amorphous ternary oxide containing indium and gallium in a mole ratio of 1 to 5, O atom (neighbours Ga at 1.83 Å (which has 4 O), Ga at 1.89 Å (5 O), In at 2.14 Å (5 O)), no defects, quench #4, broadening = 1 eV, energy calibrated to expt. ZnO peak
functional: r2SCAN with half a core hole
remark: not checked against measurements; a learned potential made the glass
σ_peak (O K-edge absorption, 1st of 3 peaks): 1.02 Mb
σ_abs at O K-edge peak 2 of 3: 0.73 Mb
O K-edge XANES peak cross-section (peak 3 of 3): 0.74 Mb

sapphire (alumina), complex of F substituting for O and C substituting for O, charge +1, spin 1, about C1 symmetry, nucleus: O with 4 Al at 1.84 to 2.01 Å, 2.73 Å from the atom with the most spin
functional: HSE06
remark: the ground state is unsure
¹⁷O A-tensor eigenvalue of smallest magnitude: -9.29 MHz
¹⁷O HFC principal value Aii (second largest in magnitude): -9.48 MHz
oxygen-17 hyperfine interaction tensor eigenvalue farthest from zero: -20.1 MHz
core contribution to the ¹⁷O Fermi contact term: 2.60 MHz

hydroxylated monoclinic ZrO2(-111), with 4.5 bridging OH per nm², N atom (in C10H31N5Ta; bonded to 2 C and Ta; one of 4 alike) of reacted Ta(NMe2)5 (turned into C10H31N5Ta (with H from the slab, on O)), coverage 0.75 per nm²
functional: PBEsol ΔSCF on r2SCAN+rVV10 geometries
remark: not checked against measurements; other products may be lower
N 1s core-level shift vs. N bonded to 2 C and Ta in gas-phase Ta(NMe2)5, averaged over 5 such atoms: -0.40 eV

amorphous In-Ga-Zn oxide (In:Ga:Zn = 5:1:6), In atom (bonded to 4 O and 1 H; to 6 O without the defect; 2.05 Å from the defect) at an O vacancy holding one H (charge -1; as H on metal; the missing O was bonded to 4 In; nearest metals In at 1.5 Å, In at 2.1 Å, In at 2.2 Å, In at 2.5 Å and Zn at 3.7 Å)
functional: HSE06 on r2SCAN geometries
remark: such values missed their lab check, which had only other elements; a learned potential made the glass; it may ionize in a larger cell; metals trap two of the electrons, and in HSE06 such forms are almost never as stable as charge +1
¹¹⁵In quadrupolar coupling constant C_Q: 318 MHz

MgZnO2 (Pmc21) with 6.25% of the Mg sites occupied by Sb (1.3×10²¹ cm⁻³), ordered alloy, periodic neutral dopants, undoped r2SCAN lattice, site symmetry m, no SOC
functional: TASK on r2SCAN geometries
remark: not checked against measurements; another form is close in energy, and other methods may prefer it
mean energy of the lowest Sb p level in the conduction band (above the valence band edge): 4.92 eV
bottom of the lowest Sb p level in the conduction band (above the valence band edge): 4.79 eV
top of the lowest Sb p level in the conduction band (above the valence band edge): 5.08 eV
filling of the lowest Sb p level in the conduction band: 0.0 %
share on Sb of the lowest Sb p level in the conduction band: 43 %

first transition state in the aqueous cleavage of the Si-O bond of Si(CH3)(OH)2-OSi(OH)3 (a cluster model of a low-k organosilicate) by two HF, 3 further explicit waters, etchant at 1 mol/L, its parts already together, associative path; at this point: Si-F forms
functional: B3LYP-D4/C-PCM
d(Si–O) for the bond to the leaving group: 1.700 Å
abs(ν_imag): 116 1/cm
Si-F distance (forming bond): 2.237 Å
∠(incoming group···central atom–leaving group): 172 deg

cubic La2O3 (Ia-3), interstitial Ru
functional: DD-RSH-CAM
remark: a lower state may be missing; less sure for a partly filled d or f shell; r2SCAN misplaces the host's 4f levels; the host's gap may be too wide; this method missed its lab check
charge-state transition level (3+/4+) referenced to the VBM: 2.00 eV
charge-state transition level (3+/4+) under the CBM: 4.22 eV
charge-state transition level (2+/3+) referenced to the VBM: 2.80 eV
charge-state transition level (2+/3+) under the CBM: 3.41 eV
charge-state transition level (1+/2+) referenced to the VBM: 4.24 eV
charge-state transition level (1+/2+) under the CBM: 1.98 eV

amorphous ternary oxide containing gallium and zinc in a mole ratio of 1 to 1, O atom (bonded to 2 Ga and 2 Zn; 3.04 Å from the defect) at interstitial H (charge -1; as H on metal; nearest metals Ga at 1.6 Å, Zn at 2.1 Å, Ga at 2.9 Å, Zn at 3.0 Å and Zn at 3.3 Å)
functional: LAK on r2SCAN geometries
remark: such values missed their lab check; a learned potential made the glass; usually not the lowest form at this charge
C_Q(¹⁷O): 2.60 MHz

clean Cu(111), surface Cu atom (bonded to 9 Cu, and to C of the adsorbate; 0.1 Å above the adsorbate-free surface's top heavy atom) beside intact adsorbed (1,3-cyclohexadiene)(methylcyclopentadienyl)iridium, adsorption density 0.67 nm⁻²
functional: r2SCAN+rVV10
remark: partly dissociated, with a bond stretched by over 18%
d_min(Cu–Cu): 2.49 Å
d_max(Cu–Cu): 2.62 Å
Cu–C bond length to the adsorbate: 2.27 Å

amorphous In-Ga oxide (In:Ga = 1:2), Ga atom (bonded to 4 O at 1.80 to 1.93 Å), defect-free, quenched sample 8
functional: r²SCAN
remark: such values missed their lab check; a learned potential made the glass
C_Q (e²qQ/h) of ⁷¹Ga: 22.6 MHz
η (EFG): 0.53

amorphous indium gallium zinc oxide with an atomic ratio of In:Ga:Zn = 1:1:4, O atom (bonded to 1 Ga and 2 Zn; 3.63 Å from the defect) at an O vacancy holding one H (charge -1; as H on metal; the missing O was bonded to 1 Ga and 2 Zn; nearest metals Zn at 1.4 Å, Ga at 1.8 Å, Zn at 2.0 Å, Zn at 3.4 Å and In at 3.6 Å)
functional: r²SCAN
remark: such values missed their lab check; a learned potential made the glass; it may ionize in a larger cell; metals trap two of the electrons, and in HSE06 such forms are almost never as stable as charge +1
C_Q(¹⁷O): 4.01 MHz
η (EFG): 0.51

interstitially incorporated O close to where an amorphous Al2O3 film meets bixbyite-phase In2O3(001), d = 2.7 Å from interface 2 (a-Al2O3 side), Al_1In_1O_1 neighbour shell at q = +2, Al_2In_2 at q = -2
functional: HSE06
remark: one site in one model
total spin moment in charge state 0: 0.00 Bohr magnetons
length of the shortest bond formed by the O atom, with O, in the 0 charge state: 1.467 Å
IAO partial charge on O (charge state 0): -0.44 e

TiCpCl3 adsorbed on Si-terminated C54-TiSi2(111) precovered with 3.7 N(CH3)2 per nm², in-plane cell area 1.36 nm²
functional: RPBE//rev-vdW-DF2
remark: the same calculation in rev-vdW-DF2 missed its lab check on clean surfaces
adsorbate binding energy (negative = attractive): 0.15 eV
adsorption energy relative to that on the clean surface (positive = destabilized): -0.21 eV

amorphous GeSe, reaction Ge-Se + H2O → Ge-OH + H-Se of one molecule with one Ge-Se bond, at one 2.4 Å bond picked for a low product, with the attacked Ge bonded to 4 Se, and the leaving Se to 2 Ge at an angle of 94° to the bond
functional: PBE0-D3(BJ) on r2SCAN+rVV10 geometries
remark: the same calculation in r2SCAN+rVV10 missed its lab check on reaction energies; a learned potential made the glass
ΔEr with respect to the isolated gas molecule and the empty glass host (exothermic if < 0): 0.01 eV

isolated-molecule reaction TiCl4(thf) + e⁻ → [TiCl3(thf)]⁺ + Cl + 2 e⁻, thf: tetrahydrofuran
functional: r2SCAN-D4//ωB97X-D3(BJ)
remark: not checked against measurements
thermochemical reaction threshold ΔE(0 K): 10.09 eV

α-cristobalite SiO2(101) with 4.9 single silanols per nm², etch step (*O)SnF3 + HF(g) → *OH + SnF4(g) (HF breaking the last Sn-O back bond; once the site has reacted with 2 HF; Sn in place of the reacting Si atom; the site also has a dative bond to *OH), 1.63 nm² cell
functional: r2SCAN+rVV10
O–H distance of the newly created bond at the product geometry: 0.97 Å

amorphous indium gallium zinc oxide with an atomic ratio of In:Ga:Zn = 4:2:3, O atom (neighbours Ga at 1.90 Å (which has 4 O), Zn at 1.96 Å (4 O), In at 2.13 Å (5 O), Zn at 2.14 Å (4 O); 2.1 Å from the defect) at an O vacancy (charge +2; the missing O was bonded to 1 Ga and 2 Zn; nearest metals Zn at 2.0 Å, Ga at 2.1 Å, Zn at 2.3 Å, In at 3.5 Å and Ga at 3.6 Å), 1 eV broadening applied, energy calibrant: measured ZnO peak
functional: LAK with a full core hole on r2SCAN geometries
remark: such values missed their lab check; a learned potential made the glass
O K-edge absorption onset at a cross section of 0.25 Mb: 532.17 eV
E_centroid (O K-edge XAS, 528–548 eV): 538.56 eV
E_peak (O K-edge XAS, peak 1 of 3): 534.4 eV
position of the 2nd of 3 oxygen K-edge absorption peaks: 538.7 eV
E_peak (O K-edge absorption, peak 3 of 3): 541.0 eV

Si(100)-(2×1) surface with every surface dimer terminated by one F per atom, etch step (*Si)2(*SiF)SiF + HF(g) → (*Si)2SiF2 + *SiHF (HF breaking the Si-Si dimer bond), surface area of 1.18 nm² per cell
functional: RPBE//r2SCAN+rVV10
remark: not checked against measurements
pre-reaction adsorption energy, negative for a bound state: 0.00 eV

a single Al adatom at a B step (with a triangular microfacet), with Ge in every second site of its edge, of Al(111)
functional: transition-state theory on RPBE with r2SCAN+rVV10's prefactor
remark: the same calculation in r2SCAN+rVV10 missed its lab check on barriers; the adatom is metastable, as it's lower once it enters or rearranges the surface; the added element's arrangement is assumed; only a scale, as the barrier is under 3 kT
Γ_hop per path on the terrace at 25 °C: 1.1e+12 s⁻¹
Γ_hop per path on the terrace at 100 °C: 1.4e+12 s⁻¹
Γ_hop per path on the terrace at 250 °C: 1.9e+12 s⁻¹
Γ_hop per path on the terrace at 400 °C: 2.2e+12 s⁻¹

the reaction HI* → H* + I* on Ir(111) precovered with 5.8 I per nm², 1.03 nm² cell
functional: harmonic transition-state theory on RPBE//rev-vdW-DF2
base-10 logarithm of the forward reaction rate constant in s⁻¹ at 200 °C: 10.6
base-10 logarithm of the forward reaction rate constant in s⁻¹ at 300 °C: 11.0
base-10 logarithm of the forward reaction rate constant in s⁻¹ at 400 °C: 11.4
log10 kb (s⁻¹ per site, unit coverages) at 300 °C: 6.4

the reaction Al(CH3)3* → Al(CH3)2* + CH3* on Pt(111)
functional: harmonic transition-state theory on optB88-vdW//rev-vdW-DF2
remark: the same calculation in rev-vdW-DF2 missed its lab check on barriers; a bond is so stretched that an adsorbate may be little more than its pieces; a reactant or product has no intact minimum; further bonds break past the saddle
base-10 logarithm of the forward reaction rate constant in s⁻¹ at 200 °C: 12.1
base-10 logarithm of the forward reaction rate constant in s⁻¹ at 300 °C: 12.2
base-10 logarithm of the forward reaction rate constant in s⁻¹ at 400 °C: 12.3

OsHfGe (No. 189)
functional: r²SCAN
remark: not checked against measurements; the lattice has imaginary phonons at 295 K in one or more functionals
relative Fermi surface area of closed electron-like pockets: 25 %
open Fermi surface sheets as a percentage of total Fermi surface area: 66 %
fraction of the total Fermi surface area in closed hole pockets: 8 %

amorphous In-Ga-Zn oxide (In:Ga:Zn = 1:4:1), O atom (bonded to 2 Ga and 1 Zn; 2.67 Å from the defect) at an O vacancy holding one H (charge -1; as H on metal; the missing O was bonded to 1 In, 1 Ga and 1 Zn; nearest metals Ga at 1.5 Å, In at 1.8 Å, Zn at 2.3 Å, In at 3.4 Å and Ga at 3.6 Å)
functional: LAK on r2SCAN geometries
remark: such values missed their lab check; a learned potential made the glass; metals trap two of the electrons, and in HSE06 such forms are almost never as stable as charge +1
C_Q(¹⁷O): 4.87 MHz

3-atom Sn cluster on the β-Si3N4(10-10) surface terminated by 4.5 NH2 and 4.5 NH per nm², minimum-energy configuration found, non-reacted with the surface
functional: rev-vdW-DF2
remark: the same calculation in r2SCAN+rVV10 missed its lab check; the program warned about an electronic state
cohesive energy per atom of the adsorbed cluster, including its bonding to the surface, vs. free atoms (positive = bound): 2.26 eV

zinc-blende SiGe (F-43m), Y on Si's site, an ordered alloy, charge 0, spin 1/2, about Cs symmetry, nucleus: Ge with 3 Si at 2.37 to 2.39 Å and 1 Y at 2.82 Å, part of the defect and with the most spin
functional: PBEsol on HSE06 geometries
remark: sensitive to the k-mesh
spin density integrated over the atom's Voronoi cell: 0.155 electrons

gaseous Zn(CH2tBu)Cl, name: chloro(neopentyl)zinc
functional: G0W0@ωB97X-D3(BJ)//ωB97X-D3(BJ)
binding energy of occupied level 1, counted from the highest, with levels of like energy grouped: 10.1 eV

m-hafnium oxide, complex of Li in an interstitial position and Sc substituting for Hf, charge +1, spin 1/2, about C1 symmetry, nucleus: Sc with 7 O at 2.04 to 2.27 Å and 1 Li at 2.43 Å, part of the defect, 2.19 Å from the atom with the most spin
functional: r2SCAN on HSE06 geometries
remark: transition-metal guests' couplings missed their lab check
⁴⁵Sc isotropic hfc constant: -11.7 MHz
anisotropic hyperfine constant b of ⁴⁵Sc (A∥ = a + 2b): 0.43 MHz

cubic strontium titanate, Ag in an interstitial position
functional: r2SCAN with HSE06 band edges
remark: a further charge may be stable; a lower state may be missing
highest stable defect charge state: 3 e
lowest thermodynamically stable charge state: 0.00 e

amorphous indium gallium zinc oxide with an atomic ratio of In:Ga:Zn = 2:3:1, O atom (neighbours Ga at 1.94 Å (which has 5 O), In at 2.14 Å (6 O), Zn at 2.14 Å (4 O), In at 2.17 Å (6 O); 4.0 Å from the defect) at an O vacancy holding one H (charge +1; as H on metal; the missing O was bonded to 2 Ga and 1 Zn; nearest metals Ga at 1.7 Å, Ga at 1.7 Å, Zn at 2.6 Å, Ga at 3.5 Å and Zn at 3.5 Å)
functional: LAK on r2SCAN geometries
remark: such values missed their lab check; a learned potential made the glass; includes a lasting rearrangement of the glass
C_Q(¹⁷O): -1.86 MHz
η (EFG): 0.54

zircon-type hafnium silicate, Fe substituting for Hf, total magnetic moment 7 μB for q = +1 and 6 μB for q = 0, metastable configuration at q = +1
functional: DD-r2SCAN
remark: the spin is unsure
ΔQ (+1/0): 3.12 amu^½ Å
max. atomic displacement, +1/0: 0.20 Å

amorphous ternary oxide containing indium and zinc in a mole ratio of 1 to 5, Zn atom (bonded to 4 O and 1 H; to 4 O without the defect; 2.11 Å from the defect) at interstitial H (charge -1; as H on metal; nearest metals Zn at 1.7 Å, Zn at 1.7 Å, Zn at 2.1 Å, Zn at 2.6 Å and In at 3.1 Å)
functional: HSE06 on r2SCAN geometries
remark: such values missed their lab check; a learned potential made the glass; usually not the lowest form at this charge
zinc-67 quadrupolar coupling C_Q: 22.4 MHz

initially bare InP(110), after adsorbing 8.2 HCl per nm², reaction HCl(g) → HCl(surface, split or whole), 1.47 nm² cell
functional: HSE06//r2SCAN+rVV10
remark: r2SCAN+rVV10 missed its lab check on metals; a rebuilt layer, which a real surface needn't reach
mean reaction energy between 6.1 nm⁻² and this coverage: -0.61 eV